formula; method; remark; volume per atom [Å3/atom]
Hg2CuTi-type CoMn2Ge; DFT-PBEsol; doubtful; 11.3